r2SCAN+U predicts that BaCr2(SeO3)4 in P-1, triclinic has a 24 component of the elastic stiffness tensor in Voigt notation of 15.7 GPa, a 25 component of the elastic stiffness tensor in Voigt notation of -2.9 GPa, a 26 component of the elastic stiffness tensor in Voigt notation of -1.2 GPa, a 34 component of the elastic stiffness tensor in Voigt notation of 12.8 GPa, a 35 component of the elastic stiffness tensor in Voigt notation of 9.1 GPa and a 36 component of the elastic stiffness tensor in Voigt notation of 11.0 GPa.